Simulation summary

Formula & Space group & Case & Functional & Remark & Result \\
\hline
Pt5S3Se5Te2 & P3m1 & at 8 GPa & r2SCAN+D3(BJ) & - & lowest optical phonon at the zone centre (negative if imaginary) 35.14 cm⁻¹ \\
LaPtAl₃ & I4mm & - & LDA & - & density of states within about 0.2 eV of the Fermi level 0.518 states/eV per atom \\
SnHfSiGeO₇ & P1 & uniaxially strained by -3.6% along [001], zero transverse strain & rev-vdW-DF2 & - & energy relative to the unstrained cell 7.901 meV/atom; uniaxial stress, positive in tension -5.023 GPa \\
Ba₄Cu₂AsP & P2/m & - & PBEsol & without LO-TO splitting & highest zone-center phonon frequency 190 cm⁻¹ \\
SrCaBr₂ & R3̄m & -1.5% uniaxial deformation along [11̄00] & r2SCAN & without LO-TO splitting & highest zone-center phonon frequency 157 cm⁻¹ \\
MgTiF6 & Fm-3m & - & evGW@r2SCAN & - & calculated band gap 11.80 eV \\
HfTiC & Pmn2₁ & - & PBEsol & - & lowest optical phonon at the zone centre (negative if imaginary) 57.36 cm⁻¹; electron-phonon coupling constant λ 0.370; electrons' mean free path at 300 K 4.665 nm \\
K₂AgIrCl₆ & P3̄m1 & - & Hartree-Fock & - & lowest optical phonon at the zone centre (negative if imaginary) -48.00 cm⁻¹ \\